Computed values

formula  space group  case  method  remark  result
YNiMn  No. 51  -  RPA@r2SCAN  doubtful: it includes the strain energy of another functional's geometry  ΔH_f -0.04 eV atom⁻¹
SrNi2Sb2  I4/mmm  -  BEEF-vdW  -  density of states N(E) averaged over approximately E_F ± 0.2 eV 0.521 states/eV per atom
V3Se2Te4  No. 187  -  r2SCAN+rVV10  -  lattice constant a 3.523 angstrom; unit-cell parameter c 20.80 angstrom; calculated density 6.101 g/cm3; average nearest-neighbor distance ⟨d_NN⟩ 2.640 angstrom
Lu2S2Te  No. 71  -  DFT-PBEsol  -  ΔH_f -1.80 eV atom⁻¹
Sr2NaO2I  R-3m  on the lattice of Sr2AgO2I  SevenNet-l3i5 (machine-learned potential)  -  C44 1.24 GPa; Poisson's ratio (Voigt–Reuss–Hill average) 0.422
Cs4CrGeBr12  R-3m  -3% uniaxial strain along [0001]  DFT-PBEsol  -  lattice constant a 7.536 angstrom; unit-cell parameter c 35.57 angstrom; calculated density 4.599 g/cm3; average nearest-neighbor distance ⟨d_NN⟩ 2.737 angstrom; shortest Cr–neighbor distance in the first coordination shell 2.453 angstrom; maximum first-shell Cr–neighbour separation r_max 2.453 angstrom
Al5PAs4  No. 44  -  GFN1-xTB (tight binding)  -  Debye temperature derived from elastic moduli 345.7 K
BeHg4S5  No. 160  -  DFT-r2SCAN  doubtful: the gap is so narrow that the bands may be inverted  effective mass of electrons 0.04 mₑ